Zr5TaZn4 (P4/mmm), (110) surface, 4.7 Å film by HISS → work function φ 3.73 eV
Mo4V3W (No. 123) by r²SCAN → cell length a 4.366 Å, length of lattice vector c 6.170 Å